The removal of one surface atom as WO2(g) on O-covered W(110) at a coverage of 3.5 O atoms/nm², starting from the clean surface (surface unit cell of 0.85 nm²) was studied in RPBE//r2SCAN+rVV10 (remark: not checked against measurements; an upper bound), where its removal energy (at the easiest site found, with any ligands taken from the surface) equals 8.70 eV.
Within r2SCAN+rVV10, the removal of one surface atom as HfCl4(g) on amorphous HfO2 with 6.7 OH per nm², after replacing 5.0 OH per nm² by Cl (1.20 nm² cell) (remark: not checked against measurements; a rebuilt layer, which a real surface needn't reach; an upper bound; one patch of a glass that a learned potential made) is found to have a removal energy (at the easiest site found, with any ligands taken from the surface) of 7.39 eV.
The removal of one surface atom as AlI3(g) on I-covered Al(111) at a coverage of 7.3 I atoms/nm², starting from the clean surface (surface unit cell of 0.83 nm²) was studied in rev-vdW-DF2//r2SCAN+rVV10 (remark: not checked against measurements; a rebuilt layer, which a real surface needn't reach; an upper bound), where its removal energy (at the easiest site found, with any ligands taken from the surface) equals 1.18 eV.
The removal of one surface atom as SiF4(g) on initially unpassivated, dimerized silicon (100) in the buckled p(2×2) structure, after adsorbing 10.2 fluorine atoms per nm² (surface unit cell of 1.18 nm²) was studied in rev-vdW-DF2//r2SCAN+rVV10 (remark: not checked against measurements; a rebuilt layer, which a real surface needn't reach; an upper bound), where its removal energy (at the easiest site found, with any ligands taken from the surface) equals 2.65 eV.
Within rev-vdW-DF2//r2SCAN+rVV10, the removal of one surface atom as CuF2(g) on initially bare Cu(111), after adsorbing 4.6 F per nm² (0.66 nm² cell) (remark: not checked against measurements; an upper bound) is found to have a removal energy (at the easiest site found, with any ligands taken from the surface) of 3.86 eV.
The removal of one surface atom as InBr3(g) on initially clean a-InGaZnO4 after O → 2 Br exchange at 6.0 O sites per nm² (surface unit cell of 1.16 nm²) was studied in rev-vdW-DF2//r2SCAN+rVV10 (remark: not checked against measurements; a rebuilt layer, which a real surface needn't reach; an upper bound; one patch of a glass that a learned potential made), where its removal energy (at the easiest site found, with any ligands taken from the surface) equals 2.93 eV.
The removal of one surface atom as Mo(g) on Cl-covered Mo(100) at a coverage of 5.1 Cl atoms/nm², starting from the clean surface (surface unit cell of 0.79 nm²) was studied in r2SCAN+rVV10 (remark: not checked against measurements; a rebuilt layer, which a real surface needn't reach; an upper bound; r2SCAN+rVV10's magnetism here may be an artefact), where its removal energy (at the easiest site found, with any ligands taken from the surface) equals 7.00 eV.
The removal of one surface atom as SiCl4(g) on rearranged model of free-OH-bearing amorphous SiO2 with HCl adsorbed at an areal density of 4.1 nm⁻² (surface unit cell of 1.45 nm²) was studied in r2SCAN+rVV10 (remark: not checked against measurements; a rebuilt layer, which a real surface needn't reach; an upper bound; one patch of a glass that a learned potential made), where its removal energy (at the easiest site found, with any ligands taken from the surface) equals 5.96 eV.
Within r2SCAN+rVV10, the removal of one surface atom as ZnF2(g) on initially clean wurtzite ZnO(10-10) surface after adsorption of 3.0 HF molecules per nm² (surface unit cell of 1.34 nm²) (remark: not checked against measurements; an upper bound) is found to have a removal energy (at the easiest site found, with any ligands taken from the surface) of 3.72 eV.
Within rev-vdW-DF2//r2SCAN+rVV10, the removal of one surface atom as GeCl4(g) on initially unpassivated, dimerized germanium (100) in the buckled p(2×2) structure, after adsorbing 12.5 chlorine atoms per nm² (surface unit cell of 1.28 nm²) (remark: not checked against measurements; a rebuilt layer, which a real surface needn't reach; an upper bound) is found to have a removal energy (at the easiest site found, with any ligands taken from the surface) of 1.78 eV.
Within r2SCAN+rVV10, the removal of one surface atom as RuO4(g) on O-covered Ru(0001) at a coverage of 11.9 O atoms/nm², starting from the clean surface (surface unit cell of 0.76 nm²) (remark: not checked against measurements; an upper bound) is found to have a removal energy (at the easiest site found, with any ligands taken from the surface) of 8.62 eV.
The removal of one surface atom as AlF3(g) on HF-treated Al2O3(0001) (alpha phase, bare before treatment, 5.1 molecules adsorbed per nm²) (surface unit cell of 1.37 nm²) was studied in r2SCAN+rVV10 (remark: not checked against measurements; a rebuilt layer, which a real surface needn't reach; an upper bound), where its removal energy (at the easiest site found, with any ligands taken from the surface) equals 5.75 eV.
Within RPBE//r2SCAN+rVV10, the removal of one surface atom as TiF4(g) on initially unpassivated TiN(100) with fluorine adsorbed to an areal density of 8.4 atoms/nm² (surface unit cell of 0.71 nm²) (remark: not checked against measurements; an upper bound) is found to have a removal energy (at the easiest site found, with any ligands taken from the surface) of 1.70 eV.
Within r2SCAN+rVV10, the removal of one surface atom as AlBr3(g) on initially clean AlN(10-10) with 2.2 nm⁻² of N replaced, each by 3 Br (surface unit cell of 0.93 nm²) (remark: not checked against measurements; an upper bound) is found to have a removal energy (at the easiest site found, with any ligands taken from the surface) of 5.26 eV.
The removal of one surface atom as GaBr3(g) on rearranged bare β-Ga2O3(010) after 2-for-1 replacement of oxygen by bromine (5.1 O replaced per nm²) (surface unit cell of 1.37 nm²) was studied in rev-vdW-DF2//r2SCAN+rVV10 (remark: not checked against measurements; a rebuilt layer, which a real surface needn't reach; an upper bound), where its removal energy (at the easiest site found, with any ligands taken from the surface) equals 0.64 eV.
Within r2SCAN+rVV10, the removal of one surface atom as IrF6(g) on F-covered Ir(111) at a coverage of 11.8 F atoms/nm², starting from the clean surface (surface unit cell of 0.76 nm²) (remark: not checked against measurements; an upper bound) is found to have a removal energy (at the easiest site found, with any ligands taken from the surface) of 6.36 eV.
The removal of one surface atom as GeBr4(g) on initially bare Si0.5Ge0.5(100), with buckled dimers (p(2×2)), after adsorbing 6.5 Br per nm² (surface unit cell of 1.23 nm²) was studied in r2SCAN+rVV10 (remark: not checked against measurements; an upper bound; one random arrangement of the alloy), where its removal energy (at the easiest site found, with any ligands taken from the surface) equals 6.90 eV.
The removal of one surface atom as ZrBr4(g) on initially bare monoclinic ZrO2(-111), after replacing 1.5 O per nm² by 2 Br each (1.33 nm² cell) was studied in RPBE//r2SCAN+rVV10 (remark: not checked against measurements; an upper bound), where its removal energy (at the easiest site found, with any ligands taken from the surface) equals 4.29 eV.
Within RPBE//r2SCAN+rVV10, the removal of one surface atom as Ag(g) on Br-covered Ag(100) at a coverage of 18.1 Br atoms/nm², starting from the clean surface (surface unit cell of 1.33 nm²) (remark: not checked against measurements; a rebuilt layer, which a real surface needn't reach; an upper bound) is found to have a removal energy (at the easiest site found, with any ligands taken from the surface) of 2.47 eV.
Within RPBE//r2SCAN+rVV10, the removal of one surface atom as Ni(g) on S-covered Ni(111) at a coverage of 4.8 S atoms/nm², starting from the clean surface (surface unit cell of 0.62 nm²) (remark: not checked against measurements; an upper bound; its electronic state is in doubt) is found to have a removal energy (at the easiest site found, with any ligands taken from the surface) of 5.06 eV.